DFT results

Q: What does optB88-vdW give for Ta6Mo3W2Co (space group Immm) (remark: doubtful: it includes the strain energy of another functional's geometry)?
A: The energy of mixing from Ta6Mo5Co and Ta6W5Co in the Immm structure is 3.605 meV/atom.